First-principles data

We ran MACE-MPA-0 (machine-learned potential) on Ga2AsBi (P-4m2, no. 115) and found that its heat of formation is -0.1 eV per atom.
We ran PBEsol on InAlN2 (P3m1, no. 156) and found that its lattice parameter a is 3.307 Å, its c-axis length is 5.449 Å, its crystallographic density Dx is 5.463 g/cm^3 and its mean nearest-neighbour distance is 1.953 Å.
When an isolated sheet of HfZrS4 (+3% in-plane biaxial strain) is calculated with PBE, the theoretical direct band gap is 1.525 eV.
We ran PBEsol on AlTaS4 (Cmmm, no. 65) (+2% uniaxial deformation along [100]) and found that its theoretical energy gap is 0.0 eV.
We ran LDA on InGa2P3 (Cm, no. 8) (+0.75% uniaxial deformation along [100]) and found that its reciprocal of the direction-averaged inverse hole effective mass is 0.215 m_e, its strain energy per atom is 0.410 meV/atom and its tension-positive uniaxial stress is 0.889 GPa.
When InAlPAs (Pmm2) (on the lattice of InGaPAs) is calculated with MACE-MPA-0 (machine-learned potential), the bulk modulus is 68 GPa.
We ran LDA on Pt2CuAl6 (P-3m1, no. 164) (under 2 GPa pressure) and found that its density of states N(E) averaged over approximately EF ± 0.2 eV is 0.337 states/eV per atom.
When LiHf5 (P-62m, no. 189) is calculated with r2SCAN, the average volume per atom is 21 Å3/atom.
When KAg2SbTe4 (I-42m) is calculated with HSE06@PBE, the theoretical direct band gap is 0.861 eV.
When CrFe3O6 (R3) (+2% biaxial strain in the (0001) plane) is calculated with PBE, the maximum local spin moment is 3.505 μ_B and the average in-plane stress (tensile positive) is 6.460 GPa.
When corundum-type In2O3 is calculated with r2SCAN, the theoretical direct band gap is 1.818 eV. Experimentally, In2O3 (Ia-3) has an optical gap of 3.75 eV (direct, undoped).
We ran LDA on AlTaO4 (P-4m2, no. 115) (lattice fixed to that of ScTaO4) and found that its theoretical energy gap is 2.6 eV.